Simulation summary

| Crystal | Case | Method | Remark | Result |
|---|---|---|---|---|
| gas-phase reaction Al(CH3CH(CH2)CH3)2I → AlI + CH3CH(CH3)CH2CH2CH(CH3)CH3 | - | PBE0-D3(BJ) | not checked against measurements | molar reaction enthalpy at 298 K 99.7 kJ mol⁻¹; reaction entropy at 298 K and 1 bar 146 J/(mol K) |
| gas-phase reaction Fe(iPr-amd)2 + HF → FeF(iPr-amd) + HiPr-amd | iPr-amd: N,N'-diisopropylacetamidinato | PBE0-D3(BJ) | not checked against measurements | enthalpy change of the reaction at 298 K -4.9 kJ mol⁻¹; reaction entropy at 298 K and 1 bar 68 J/(mol K) |
| the gas-phase reaction B(NEtMe)3 + NH3 → B(NH2)(NEtMe)2 + HNEtMe | - | ωB97M-V//PBE0-D3(BJ) | not checked against measurements | enthalpy change of the reaction at 298 K 0.2 kJ mol⁻¹; Gibbs free energy change of the reaction at 298 K and 1 bar -14 kJ mol⁻¹; Gibbs free energy change of the reaction at 500 K and 1 bar -25 kJ mol⁻¹; Gibbs free energy change of the reaction at 700 K and 1 bar -36 kJ mol⁻¹ |
| gas-phase reaction WOCl4 → WCl4 + O | - | ωB97M(2)//PBE0-D3(BJ) | not checked against measurements | molar reaction enthalpy at 298 K 608.1 kJ mol⁻¹ |
| gas-phase reaction Ta(NtBu)(OiPr)3 → Ta(NtBu)(OH)(OiPr)2 + propene | - | ωB97M(2)//PBE0-D3(BJ) | not checked against measurements | enthalpy change of the reaction at 298 K 77.7 kJ mol⁻¹ |
| gas-phase reaction RhCp(CO)2 + H2 → RhH(CO)2 + CpH | - | r2SCAN-D4//PBE0-D3(BJ) | not checked against measurements | enthalpy change of the reaction at 298 K 184.3 kJ mol⁻¹ |
| vapor-phase conversion of Ni(CH<sub>2</sub>CHCH<sub>2</sub>)<sub>2</sub> and Zn(C<sub>2</sub>H<sub>5</sub>)<sub>2</sub> into Ni(CH<sub>2</sub>CHCH<sub>2</sub>)(C<sub>2</sub>H<sub>5</sub>) and Zn(CH<sub>2</sub>CHCH<sub>2</sub>)(C<sub>2</sub>H<sub>5</sub>) by exchange of ligands | - | CCSD(T)//ωB97X-D3(BJ) | not checked against measurements; a large T1 diagnostic | ΔH of reaction at 298 K 92.9 kJ mol⁻¹ |
| the gas-phase reaction SiCl2I2 → SiCl2I + I | - | rev-vdW-DF2//PBE0-D3(BJ) | - | molar reaction enthalpy at 298 K 270.0 kJ mol⁻¹ |
| gas-phase reaction SnMe3(NHiPr) → SnMe3(NH2) + propene | - | PBE0-D3(BJ) | not checked against measurements | enthalpy change of the reaction at 298 K 74.3 kJ mol⁻¹; reaction entropy at 298 K and 1 bar 184 J/(mol K) |
| the gas-phase reaction MoOCl4 + Si(OSiH3)3 → MoOCl3 + SiCl(OSiH3)3 | second reactant: a molecular model of an E′ centre, which is a threefold Si with an unpaired electron; surface modeled: silica | PBE0-D3(BJ)//ωB97X-D3(BJ) | not checked against measurements | ΔH of reaction at 298 K -289.0 kJ mol⁻¹ |
| the gas-phase reaction SiClI3 → SiClI + I2 | - | PBE0-D3(BJ) | not checked against measurements | molar reaction enthalpy at 298 K 289.3 kJ mol⁻¹; reaction entropy at 298 K and 1 bar 170 J/(mol K) |
| the gas-phase reaction Sc(acac)3 → Sc(acac)2(CH3) + CH3C(O)CHCO | acac: acetylacetonate | PBE0-D3(BJ) | not checked against measurements | molar reaction enthalpy at 298 K 354.6 kJ mol⁻¹; reaction entropy at 298 K and 1 bar 230 J/(mol K) |
| the gas-phase ligand exchange NbI5 + Zn(C2H5)2 → Nb(C2H5)I4 + Zn(C2H5)I | - | CCSD(T)//ωB97X-D3(BJ) | not checked against measurements | ΔH of reaction at 298 K -63.6 kJ mol⁻¹ |
| gas-phase reaction CH3CH(CH3)NCHCHNH → CH3CHCH2 + NHCHCHNH | - | CCSD(T)//PBE0-D3(BJ) | not checked against measurements | molar reaction enthalpy at 298 K 92.0 kJ mol⁻¹ |
| the gas-phase reaction ZnCl(NHiPr) → ZnHCl + HN=CMe2 | - | r2SCAN-D4//PBE0-D3(BJ) | not checked against measurements | enthalpy change of the reaction at 298 K 83.1 kJ mol⁻¹ |
| gas-phase protolysis NiCp2 + HI → NiCpI + CpH | - | PBE0-D3(BJ)//ωB97X-D3(BJ) | the same calculation in ωB97M-V missed its lab check on transition metals' reaction enthalpies | ΔH of reaction at 298 K -17.3 kJ mol⁻¹ |
| gas-phase reaction GaH2(NEt2) → GaH + HNEt2 | - | CCSD(T)//PBE0-D3(BJ) | not checked against measurements | enthalpy change of the reaction at 298 K 111.7 kJ mol⁻¹ |
| gas-phase abstraction Si(CH3)3(N(CH3)2) + OH → Si(CH3)3(N(CH2)(CH3)) + H2O | - | ωB97M-V//ωB97X-D3(BJ) | - | ΔH of reaction at 298 K -112.5 kJ mol⁻¹; Gibbs free energy of the products relative to the reactants at 100 °C and 1 bar -118.3 kJ mol⁻¹; Gibbs free energy of the products relative to the reactants at 200 °C and 1 bar -120.1 kJ mol⁻¹; Gibbs free energy of the products relative to the reactants at 300 °C and 1 bar -121.9 kJ mol⁻¹; Gibbs free energy of the products relative to the reactants at 400 °C and 1 bar -123.8 kJ mol⁻¹ |
| gas-phase reaction NiCp2 + H2 → NiCpH + CpH | - | PBE0-D3(BJ) | not checked against measurements | enthalpy change of the reaction at 298 K 151.1 kJ mol⁻¹; reaction entropy at 298 K and 1 bar 84 J/(mol K) |
| gas-phase reaction Ru(dmpd)2 → Ru(CH3C(CH2)CHC(CH2)CH2) + CH3C(CH2)CH2C(CH2)CH3 | dmpd: 2,4-dimethylpentadienyl | rev-vdW-DF2//PBE0-D3(BJ) | not checked against measurements | molar reaction enthalpy at 298 K 402.6 kJ mol⁻¹ |
| abstraction reaction Al(CH<sub>3</sub>)<sub>2</sub>Cl + H → Al(CH<sub>3</sub>)<sub>2</sub> + HCl in the gas phase | - | ωB97M-V//ωB97X-D3(BJ) | - | ΔH of reaction at 298 K 92.5 kJ mol⁻¹; Gibbs free energy of the products relative to the reactants at 100 °C and 1 bar 79.7 kJ mol⁻¹; Gibbs free energy of the products relative to the reactants at 200 °C and 1 bar 76.4 kJ mol⁻¹; Gibbs free energy of the products relative to the reactants at 300 °C and 1 bar 73.3 kJ mol⁻¹; Gibbs free energy of the products relative to the reactants at 400 °C and 1 bar 70.4 kJ mol⁻¹ |
| the gas-phase reaction Bi(OtBu)3 + H2O → Bi(OH)(OtBu)2 + tBuOH | - | ωB97M-V//PBE0-D3(BJ) | not checked against measurements | enthalpy change of the reaction at 298 K 1.9 kJ mol⁻¹; Gibbs free energy change of the reaction at 298 K and 1 bar -9 kJ mol⁻¹; Gibbs free energy change of the reaction at 500 K and 1 bar -19 kJ mol⁻¹; Gibbs free energy change of the reaction at 700 K and 1 bar -30 kJ mol⁻¹ |
| gas-phase reaction Ge(OtBu)4 + HF → GeF(OtBu)3 + tBuOH | - | ωB97M-V//PBE0-D3(BJ) | not checked against measurements | enthalpy change of the reaction at 298 K -18.4 kJ mol⁻¹; Gibbs free energy change of the reaction at 298 K and 1 bar -38 kJ mol⁻¹; Gibbs free energy change of the reaction at 500 K and 1 bar -53 kJ mol⁻¹; Gibbs free energy change of the reaction at 700 K and 1 bar -68 kJ mol⁻¹ |
| gas-phase reaction HCOOH → COOH + H | - | optB88-vdW//PBE0-D3(BJ) | not checked against measurements | molar reaction enthalpy at 298 K 399.1 kJ mol⁻¹ |